DFT results

Task: estimate the HSE06 ΔSCF on r²SCAN+rVV10 geometries result for a surface Hf atom (bonded to 6 O, and to N of the adsorbate; 2.0 Å below the adsorbate-free surface's top heavy atom) beside intact adsorbed SiH2(NMe2)2 on monoclinic HfO2(-111) hydroxylated to 2.3 bridged and 2.3 terminal OH groups/nm² (adsorbed at an areal density of 0.76/nm²) (remark: its lab check passed, but had no case like this; a bond of the surface opens; less sure for a transition metal in a compound).
Answer: XPS chemical shift of Hf 4f7/2 from the substrate component 0.41 eV